DFT results

CHGNet 0.3.0 (machine-learned potential) run on La6Sb3Se2S (C2/m, #12), -1.5% uniaxial strain along [010] finished: elastic strain energy = 1.705 meV per atom, applied uniaxial stress (σ > 0 for tension) = -1.229 GPa
Stillinger-Weber (force field) run on ZnHg3Se4 (Cm, #8) finished: polycrystalline shear wave velocity = 1.661 km/s, θD from the mean sound velocity = 185.5 K
optPBE-vdW run on YCuP (P-6m2) (remark: without LO-TO splitting) finished: top zone-centre optical mode = 334 1/cm
r²SCAN run on In4PAs3 (P3m1, #156) finished: ρ = 5.342 g/cm³, average distance from each atom to its closest neighbor = 2.611 Å, length of lattice vector a = 4.274 Å, length of lattice vector c = 14.05 Å, avg. NN distance at the In site (4 neighbors) = 2.623 Å
GGA-PBEsol run on MgCrCl6 (R-3, #148) finished: average volume per atom = 21 Å3/atom
HISS run on Heusler TiFe2Sn (Fm-3m), +5.4% shear strain between [001] and [110] finished: computed minimum vertical band gap = 2.017 eV, elastic strain energy = 20.30 meV per atom, shear stress component = 9.307 GPa
PET-OMAD-S (machine-learned potential) run on SrSn4Se5 (Immm, #71) finished: compression modulus = 46 GPa
r²SCAN0 run on YBiO4 (P2/c, #13) finished: computed minimum vertical band gap = 3.224 eV